Calculated properties

[r²SCAN+rVV10] Cs4LaCe3S8 in R-3m: formation energy relative to the convex hull = 3 meV/atom, crystal binding energy relative to isolated atoms = 4.96 eV/atom, mass density = 4.41 g/cm^3